Simulation summary

compound, symmetry, case, theory, remark, substitution energy [eV]
Y2Fe3Si, #194, "Ti(Y) defect, site fraction 1/12", PET-OMat-S (machine-learned potential), -, -0.24
TaSn4Se10, #164, "Te(Se) defect (site 2 of 5), site fraction 1/30", r2SCAN+rVV10, -, 0.65
zinc aluminum telluride, #111, "In(Al) defect, site fraction 1/8", r²SCAN, -, 0.25
tetragonal iron hemiboride, -, "Cd(Fe) defect, site fraction 1/16", MACE-MPA-0 (machine-learned potential), -, 2.73
Sc4As3Se, #65, "S(Se) defect, site fraction 1/4", HSE, -, -0.35
PtMn, #123, "vanadium substituting for platinum, site fraction 1/16", AM05, doubtful: it includes the strain energy of another functional's geometry, 1.21
SrAl2Te4, #66, "Sn(Al) defect, site fraction 1/8", GGA-PBEsol, -, 1.18
hexagonal GaTe, P63/mmc, "Bi substituting for Ga, 1 in 16", rVV10, -, 1.45
plumbic oxide, #62, "Ga(Pb) defect, site fraction 1/8", r²SCAN, -, -0.11
ScAg2ZnF7, #44, "In(Zn) defect, site fraction 1/4", GGA-PBEsol, -, -0.07
ZnTe, F-43m, "Ir substituting for Zn, 1 in 16", LDA, doubtful: it includes the strain energy of another functional's geometry, 3.91
MgIn2SnAs4, #121, "Bi(Mg) defect, site fraction 1/5", r²SCAN, -, 3.09
AgCuHgGeTe4, #82, "Ga(Ge) defect, site fraction 1/4", r²SCAN, -, -0.79
Pd5AgP, #123, "In(Ag) defect, site fraction 1/4", HSE, -, -2.29
Li2Nb2Se3S, #156, "W(Nb) defect (next to 3 S and 3 Se), site fraction 1/8", HSE, doubtful: it includes the strain energy of another functional's geometry, 3.24
Zr3Cr8Al, #156, "W(Zr) defect (next to 12 Cr and 4 Zr), site fraction 1/9", optB88-vdW, doubtful: it includes the strain energy of another functional's geometry, 0.27
manganous oxide, #166, "Bi(Mn) defect, doped at 1 in 14, biaxially strained by -3.6% in the (0001) plane", LDA, doubtful: it includes the strain energy of another functional's geometry, 4.39
YCo3O6, #12, "Cd(Co) defect (site 1 of 2), site fraction 1/9", r2SCAN+rVV10, doubtful, 4.63
bismuth cuprate, #130, "Ni(Bi) defect, site fraction 1/8", WC, not the ground state; doubtful: it includes the strain energy of another functional's geometry, 1.79
Sr3Mg2, #127, "K(Sr) defect (14-fold site), site fraction 1/24", PET-MAD-S 1.6 (machine-learned potential), -, 0.44
Sc4AsSbBi2, #10, "P(Bi) defect (site 1 of 2), site fraction 1/8", HSE, doubtful: it includes the strain energy of another functional's geometry, -0.91
Rb2ZrF6, P-3m1, "O substituting for F, 1 in 18", HSE, -, 4.06
tricopper germanide, #194, "Li(Cu) defect, site fraction 1/18", r²SCAN, -, -0.59
HgGa2Se3Te, P1, "In substituting for Hg, 1 in 5", r²SCAN, -, 0.13